When WSSe [P-6m2] is calculated with HSE06+D3, the volume is 19.0 Å³ per atom. We ran MACE-MPA-0+D3(BJ) (machine-learned potential) on Al1 As1 In3 P2 Sb1 [P1] (-1% uniaxial strain along [010]) (remark: without LO-TO splitting) and found that its top optical phonon is 418 cm⁻¹. We ran PET-OMat-S (machine-learned potential) on Ag2 Bi2 K2 Na1 Rb1 [Pm] and found that its volume is 36.3 Å³ per atom. When N1 Ru1 W2 [P-6m2] is calculated with r2SCAN+rVV10, the density of states within about 0.2 eV of the Fermi level is 0.478 states/eV per atom, the mean Fermi velocity is 4.158 10⁵ m/s, the Drude plasma energy (mean over directions) is 4.914 eV, the Drude plasma energy (in the basal plane) is 5.144 eV, the Drude plasma energy (along c) is 4.418 eV and the resistivity times mean free path, ρλ (mean over directions) is 10.94 10⁻¹⁶ Ω m².